Calculated properties

Cs2KCrF6 (Fm-3m) was studied in HSE06, where its narrowing of the HSE06 gap on aligning the spins equals 0.04 eV and its HSE06 gap with parallel spins equals 5.95 eV.
FeGaF6 (R-3) was studied in HSE06, where its narrowing of the HSE06 gap on aligning the spins equals 0.06 eV and its HSE06 gap with parallel spins equals 5.18 eV.
Within HSE06, VOBr (Pmmn) is found to have a narrowing of the HSE06 gap on aligning the spins of 0.40 eV and a HSE06 gap with parallel spins of 2.41 eV.
Within HSE06, MnF2 (P4_2/nmc) is found to have a narrowing of the HSE06 gap on aligning the spins of 0.66 eV and a HSE06 gap with parallel spins of 4.58 eV.
Within HSE06, spinel Li2MnCl4 is found to have a narrowing of the HSE06 gap on aligning the spins of 0.18 eV and a HSE06 gap with parallel spins of 5.70 eV.
ScCrO3 (R3c) was studied in HSE06, where its narrowing of the HSE06 gap on aligning the spins equals 0.30 eV and its HSE06 gap with parallel spins equals 4.32 eV.
Rb2MnBr4 (I4/mmm) was studied in HSE06, where its narrowing of the HSE06 gap on aligning the spins equals 1.05 eV and its HSE06 gap with parallel spins equals 3.57 eV.
Within HSE06, Na2FeO4 (Cmcm) is found to have a narrowing of the HSE06 gap on aligning the spins of 0.27 eV and a HSE06 gap with parallel spins of 2.89 eV.
BaY2NiO5 (Immm) was studied in HSE06, where its narrowing of the HSE06 gap on aligning the spins equals 0.65 eV and its HSE06 gap with parallel spins equals 3.02 eV.
Li2MnI4 (I-42m) was studied in HSE06, where its narrowing of the HSE06 gap on aligning the spins equals 0.23 eV and its HSE06 gap with parallel spins equals 4.28 eV.